Calculated properties

r²SCAN predicts that Te$_{\mathrm{As}}$ in BaGe$_2$As$_2$ (P4$_2$mc) (sublattice concentration 1/16) has a substitution energy E$_{sub}$ of 0.4 eV.